Calculated properties

With PBEsol, we obtain for As2 Mn1 Ni1 Sr1 (space group I-4m2) a lattice constant a of 3.979 angstrom, a lattice parameter c of 11.65 angstrom, a ρ_calc of 6.320 g/cc, an average nearest-neighbor distance of 2.547 angstrom and a shortest interatomic distance d_min of 2.372 angstrom.
Calculations on the (100) surface of Rb4IrO4 (space group I4/m) (16.3 Å film) with HSE06 (remark: not the ground state) yield a specific surface energy of 0.42 J/m^2.
Calculations on the neutral O vacancy (next to 3 Sc and 3 Zn) in O5 Sc2 Zn2 (space group P-3m1) (relative to the pure elements, supercell of 36 atoms) with LDA (remark: doubtful: it includes the strain energy of another functional's geometry) yield an energy of formation of 5.33 eV.
With SevenNet-0 (machine-learned potential), we obtain for a N substitutional on O in Cu1 O4 Rh2 (space group Fd-3m) (1 out of 16) a ΔE_sub of 2.73 eV.
Calculations on a Zr substitutional on In (site 2 of 2) in monoclinic InVO4 (space group C2/m) (1 out of 4) with PBEsol yield a ΔE_sub of -4.37 eV.
Calculations on W2P3 (space group C2/m) with SOGGA11 yield an average DOS within approximately ±0.4 eV of the Fermi level of 0.351 states/eV per atom.
Calculations on the (110) surface plane of cubic NaO3Cl (d_slab = 9.3 Å) with HSE06 yield a specific surface energy of 0.24 J/m^2.
Calculations on Al1 In1 Sc1 (space group P-6m2) with LDA yield a volume per atom of 19.3 Å3/atom.
With N12-SX, we obtain for the (11-20) surface of SrCu3 (space group R-3m) (6.2 Å film) (remark: doubtful: it includes the strain energy of another functional's geometry) a specific surface energy of 1.00 J/m^2.
With HSE06+D3(BJ), we obtain for Hf2 Pt1 Se6 Te2 V1 (space group Pm) a net magnetization of 0.15 Bohr magnetons per atom.
Calculations on the neutral O vacancy (next to 1 V) in Nb1 O10 V1 W2 (space group P4mm) (28 atoms per supercell) with TM yield a total magnetization of the cell of 2.09 μB and a largest on-site spin moment of 1.786 μB.
Calculations on H substituting for O in alpha-TeO2 (space group P41212) (1 in 16) with r2SCAN+D3(BJ) (remark: doubtful: it includes the strain energy of another functional's geometry) yield a ΔE_sub of 3.54 eV.